DFT results

triclinic AgCuN2C2O2 (space group P-1) by rev-vdW-DF2 => computed VBM–CBM gap 1.8 eV
tetragonal Ni2CoW (space group I4/mmm), (1 0 0)-oriented surface, 7.0-Å-thick slab by DFT (LDA) (remark: doubtful: it includes the strain energy of another functional's geometry) => surface formation energy 3.4 J m-2
tetragonal Ru3TaGe2 (space group P4/mmm) by r²SCAN+SOC => E_f -0.3 eV atom⁻¹
rhombohedral GaZnAg2Sc4 (space group R-3m), (11-20)-oriented surface, 4.7-Å-thick slab by r²SCAN+SOC (remark: doubtful: it includes the strain energy of another functional's geometry) => surface formation energy 1.3 J m-2
zincblende GaSb, substitutional tantalum impurity at the gallium site, 3.7% Ta-doped by DFT-r2SCAN => total magnetization of the cell 2 μB, highest spin moment of any atom 1.205 μB
tetragonal Mg8Ca (space group I4/mmm), substitutional lithium impurity at the magnesium site (next to 1 Ca and 11 Mg), 1/24 substitution by PET-OMAD-S (machine-learned potential) => ΔE_sub 0.0 eV
rhombohedral MoZr3HfC5 (space group R3m), substitutional oxygen impurity at the carbon site (site 3 of 5), 1/15 substitution by r²SCAN+D3(BJ) (remark: doubtful: it includes the strain energy of another functional's geometry) => ΔE_sub -4.5 eV
cubic TlCl (space group Fm-3m), (0 0 1)-oriented surface, 12.7-Å-thick slab by SCAN (remark: doubtful: it includes the strain energy of another functional's geometry) => surface formation energy 0.1 J m-2
tetragonal Al3Cu3NbTa (space group P4mm), neutral copper vacancy (next to 4 Al, 4 Cu and 4 Nb), relative to the pure elements, supercell of 32 atoms by MACE-MPA-0 (machine-learned potential) => formation energy E_f 1.3 eV
TlCdZrF7 (space group Cmcm), neutral F vacancy (site 4 of 4), 40-atom cell by DFT (LDA) (remark: doubtful: a label or description may not fit the structure that was computed) => highest spin moment of any atom 0.650 μB
monoclinic HgCd5S3Se3 (space group Cm), substitutional indium impurity at the cadmium site (site 1 of 5), 1/15 substitution by DFT-r2SCAN => ΔE_sub 0.7 eV
tetragonal Co4MgGe6 (space group I-42m), (0 0 1)-oriented surface, 4.3-Å-thick slab by DFT-r2SCAN => mean distance to the closest neighbouring atom 2.392 Å, height difference between the highest and lowest nuclei in the film 3.708 Å, minimum nearest-neighbour distance 2.312 Å
orthorhombic Ga5N3SeS2 (space group Pmm2) by optB88-vdW (remark: doubtful: it includes the strain energy of another functional's geometry) => formation energy referenced to the Pmm2 phases of Ga5N3Se3 and Ga5N3S3 -11.30 meV atom⁻¹
trigonal Al2MoZr3N2 (space group P3m1), (11-20)-oriented surface, 4.8-Å-thick slab by r²SCAN+D3(BJ)-ATM => electronic DOS in a window of about ±0.2 eV centered on the Fermi energy 0.526 states/eV per atom
rhombohedral Ti2SrBaO6 (space group R3m) by DFT-HSE06 => incompressibility 125 GPa
monoclinic Au6Pd3Mn2 (space group C2/m) by WC => electronic DOS in a window of about ±0.4 eV centered on the Fermi energy 0.380 states/eV per atom, near-E_F spin polarization -23.33 %, highest spin moment of any atom 4.137 μB